DFT results

According to optB86b-vdW, ThNF (Pnma) has a volume of 15 Å³ per atom.
According to r²SCAN, the (100) facet of half-Heusler yttrium platinum antimonide has an adsorption energy of whole H2 in r2SCAN of -0.18 eV.
At the r²SCAN level, Mg10Sb2Te7 (Imm2, orthorhombic) shows an electronic permittivity by r2SCAN of 5.62.
At the GGA-PBEsol level, Sc4TaGe3 (I4/mcm) shows a bulk modulus of 109 GPa.